According to RPBE, Cl diffusion along the symmetrical [1-10] tilt boundary (Σ = 3, (111) boundary plane) in face-centred cubic Ir (remark: the same calculation in r2SCAN missed its lab check) has an energy of the segregated solute minus that at its most stable site in bulk Ir of -0.56 eV.